{"compound": "Na2ZnHfO4", "space_group": "C2/m", "method": "SevenNet-l3i5 (machine-learned potential)", "heat of formation [eV atom⁻¹]": -2.29}
{"compound": "GeSi₃C₃Sn", "space_group": "No. 8", "system": "(010) face, thickness t = 10.3 Å", "method": "DFT-PBE", "WF [eV]": 4.90}
{"compound": "NbTaTi₂C₄", "space_group": "No. 160", "system": "neutral tantalum on the niobium site (Ta_Nb), 32-atom supercell, referenced to the pure elements", "method": "MACE-MPA-0 (machine-learned potential)", "formation enthalpy [eV]": -0.27}
{"compound": "anhydrite-type NaO₄Cl", "system": "(001) face, thickness t = 10.7 Å", "method": "PW91", "remark": "doubtful: it includes the strain energy of another functional's geometry", "surface energy [J/m2]": 0.16}
{"compound": "Ga₂InN₃", "space_group": "No. 156", "system": "germanium incorporated on the indium sublattice (Ge_In) (site 1 of 2), 1 out of 6", "method": "MACE-MPA-0 (machine-learned potential)", "energy of substitution [eV]": -1.14}
{"compound": "SrFCl", "space_group": "No. 194", "system": "(112̄0) face, thickness t = 6.2 Å", "method": "PBE+D3", "electron affinity [eV]": 0.59}
{"compound": "Ag5Pb2O6", "space_group": "P-31m", "system": "neutral N interstitial, 26-atom cell, from the pure elements", "method": "DFT-PBEsol", "formation enthalpy [eV]": 2.68}
{"compound": "AlScB₂N₄", "space_group": "No. 156", "method": "HSE03", "theoretical energy band gap [eV]": 2.89}